Cu2ZrBr6 (space group Cm) / HSE06 / calculated minimum direct band gap: 3.04 eV
AgHg2Te2I (space group Cmc21) / r2SCAN / calculated minimum direct band gap: 0.66 eV